First-principles data

r2SCAN+SOC gives Be2Zn2Te3S in Pm a ΔH_mix relative to BeZnTe2 (Pmn21) and BeZnS2 (Pmn21) of 60.28 meV atom⁻¹.